HfSi growth by thermal ALD from sequential pulses of HfCl₄ and SiH₂I₂ on Si-terminated HfSi(210) (indexed with b < c < a), doses: 10 Pa for 2 s then 100 Pa for 10 s, with 5 s purges by a mean-field microkinetic model on RPBE//rev-vdW-DF2 (worse than guessing on published processes) (remark: this model missed its lab check; no growth of HfSi; that may be false, as this functional puts deposition too far uphill) → net Hf loading per cycle at T = 400 °C 0.00 atoms/nm², net Si loading per cycle at T = 400 °C 0.00 atoms/nm²